Calculated properties

r2SCAN+rVV10 predicts that Sc4RuCo (I422) has a DOS within ~0.4 eV of E_F of 0.927 states/eV per atom.